Computed values

hybrid DFT (HSE06) predicts that rhombohedral ordered In$_{0.25}$Ga$_{0.75}$P$_{0.5}$As$_{0.5}$ (R3m, no. 160) (shear strain of +1.12% between the [0001] and [1$\bar{1}$00] directions) has a theoretical minimum direct band gap of 1.000 eV, an energy relative to the unstrained structure of 0.360 meV per atom and a tangential stress of 0.449 GPa.
hybrid DFT (HSE06) predicts that monoclinic BiGa$_3$SeTe$_5$ (Cm, no. 8) has a theoretical minimum direct band gap of 0.673 eV.
DSH gives rock-salt MgO (shear strain of +3% between the [001] and [110] directions) a theoretical minimum direct band gap of 8.345 eV. Measurements on unstrained MgO (Fm-3m) find a band gap of 7.7 eV (direct, optical).
hybrid DFT (HSE06) gives tetragonal GaPt$_2$Zr$_2$Sb (I$\bar{4}$2d, no. 122) (under 4 GPa pressure) a theoretical minimum direct band gap of 1.478 eV.
evGW@r2SCAN predicts that hexagonal KBrF$_2$ (P6$_3$/mmc, no. 194) has a theoretical minimum direct band gap of 7.943 eV.
DFT (LDA) gives orthorhombic GaZnScO$_4$ (Imma, no. 74) a theoretical minimum direct band gap of 2.722 eV.
r2SCAN+SOC gives monoclinic NbLa$_2$KO$_6$ (C2/m, no. 12) a theoretical minimum direct band gap of 4.269 eV.
hybrid DFT (HSE06) gives Ag2ZnSiSSe3 (Cm) (-0.8% biaxial strain in the (100) plane) a theoretical minimum direct band gap of 1.685 eV, an energy relative to the unstrained structure of 0.944 meV per atom and a half-trace of the in-plane stress tensor (compression negative) of -0.812 GPa.
hybrid DFT (HSE06) predicts that 15R-SiC (uniaxial strain ε = +0.8% along [11$\bar{2}$0]) has a theoretical minimum direct band gap of 4.259 eV, an energy relative to the unstrained structure of 1.007 meV per atom and a uniaxial stress σ (positive in tension) of 3.901 GPa. Experimentally, unstrained SiC (cubic, F-43m) has a smallest direct gap of 6.0 eV (300 K).
DD-r2SCANH predicts that rhombohedral ordered Rb$_2$Se$_{0.5}$Te$_{0.5}$ (R$\bar{3}$m, no. 166) has a theoretical minimum direct band gap of 3.668 eV.
evGW@r2SCAN predicts that tetragonal PbAgTeF (P4/nmm, no. 129) has a theoretical minimum direct band gap of 1.790 eV.
HSEsol predicts that monoclinic YPbSnI$_7$ (Cm, no. 8) has a theoretical minimum direct band gap of 2.692 eV.